trigonal CsGeP (P3m1) by PBEsol => Hill-averaged shear modulus GH 20.83 GPa, Young's modulus E in the Hill approximation 52.29 GPa, elastic modulus C11 70.60 GPa, elastic modulus C12 18.94 GPa, elastic modulus C13 22.09 GPa
hexagonal Hf4AlC2As (P-6m2) by MACE-MPA-0 (machine-learned potential) => Hill-averaged shear modulus GH 91.15 GPa, Young's modulus E in the Hill approximation 226.7 GPa, elastic modulus C11 259.0 GPa, elastic modulus C12 90.69 GPa, elastic modulus C13 95.67 GPa, elastic modulus C33 242.7 GPa
SrCu2SiS4 (I-42m) by PBEsol => Hill-averaged shear modulus GH 21.72 GPa, Young's modulus E in the Hill approximation 58.70 GPa, elastic modulus C11 118.3 GPa, elastic modulus C12 77.88 GPa, elastic modulus C13 58.37 GPa
triclinic InGaAlBAs3N (P1) by r2SCAN => Hill-averaged shear modulus GH 54.40 GPa, Young's modulus E in the Hill approximation 137.0 GPa, ω_max(Γ) of the simulation cell 814.2 cm-1, mixing energy relative to InGaAlBAs4 and InGaAlBN4 in the I-4 structure 116.9 meV per atom, Poisson's ratio from the Hill-averaged bulk and shear moduli 0.259, polycrystalline longitudinal elastic wave velocity vl 5.625 km/s
monoclinic ordered Sr0.75Ca0.25Sb2 (Cm) by PET-OMat-S (machine-learned potential) => Hill-averaged shear modulus GH 18.23 GPa, Young's modulus E in the Hill approximation 45.78 GPa, ω_max(Γ) of the simulation cell 156.0 cm-1, mixing energy relative to SrSb2 and CaSb2 in the P21/m structure 5.059 meV per atom, Poisson's ratio from the Hill-averaged bulk and shear moduli 0.256, polycrystalline longitudinal elastic wave velocity vl 3.159 km/s
NbVO5 (P21/m) by CHGNet 0.3.0+D3(BJ) (machine-learned potential) => Hill-averaged shear modulus GH 24.79 GPa, Young's modulus E in the Hill approximation 65.59 GPa, ω_max(Γ) of the simulation cell 951.8 cm-1, mixing energy relative to V2O5 and Nb2O5 in the P21/m structure 11.27 meV per atom, Poisson's ratio from the Hill-averaged bulk and shear moduli 0.323
Hf3Ir2Cu (P4/mmm) by SevenNet-l3i5 (machine-learned potential) (remark: doubtful: it relaxed to a cell whose proportions differ from the given one's by over 8%) => Hill-averaged shear modulus GH 29.99 GPa, Young's modulus E in the Hill approximation 84.89 GPa, elastic modulus C11 183.6 GPa, elastic modulus C12 156.4 GPa, elastic modulus C13 154.5 GPa, elastic modulus C33 204.7 GPa
tetragonal AuSbO4 (I-4) by MACE-MPA-0 (machine-learned potential) (remark: doubtful: it relaxed to a cell whose proportions differ from the given one's by over 8%) => Hill-averaged shear modulus GH 15.17 GPa, Young's modulus E in the Hill approximation 38.48 GPa, elastic modulus C11 85.12 GPa, elastic modulus C12 -16.74 GPa, elastic modulus C13 18.29 GPa, elastic modulus C33 40.75 GPa